Simulation summary

At the DFT-r2SCAN level, La2ScAl3 (R-3m) shows an imaginary part of the interband dielectric function at 3 eV of 12 and an imaginary part of the interband dielectric function at 5 eV of 8.2.
At the DFT-r2SCAN level, orthorhombic MgYO (Cmce) shows an imaginary part of the interband dielectric function at 0.5 eV of 54, an imaginary part of the interband dielectric function at 0.75 eV of 73, an imaginary part of the interband dielectric function at 1 eV of 44, an imaginary part of the interband dielectric function at 1.25 eV of 15, an imaginary part of the interband dielectric function at 1.5 eV of 7.6 and an imaginary part of the interband dielectric function at 2 eV of 5.0.
At the DFT-r2SCAN level, Cu3Au-type Zn3Mn shows an imaginary part of the interband dielectric function at 3 eV of 19 and an imaginary part of the interband dielectric function at 5 eV of 7.9.
According to DFT-r2SCAN, L12 Rh3Ti has an imaginary part of the interband dielectric function at 3 eV of 29 and an imaginary part of the interband dielectric function at 5 eV of 6.5.